ordered InSe0.5S0.5 in Cm, monoclinic, -1% [010] uniaxial strain
functional: MACE-MPA-0+D3(BJ) (machine-learned potential)
E_strain: 0.448 meV atom⁻¹
uniaxial normal stress (compression negative): -0.576 GPa

SiP in R3m, +1% uniaxial strain along [1-100]
functional: r²SCAN+D3(BJ)
E_strain: 1.124 meV atom⁻¹
uniaxial normal stress (compression negative): 1.789 GPa

ordered Sn0.5Si0.5O2 in Cmmm, orthorhombic, -1% [001] uniaxial strain
functional: DFT (PBEsol)
E_strain: 1.231 meV atom⁻¹
uniaxial normal stress (compression negative): -3.789 GPa

CaGe in Cmcm, orthorhombic, (001)-plane biaxial strain: +1.5%
functional: MACE-MPA-0 (machine-learned potential)
E_strain: 3.442 meV atom⁻¹
mean in-plane stress (negative in compression): 1.423 GPa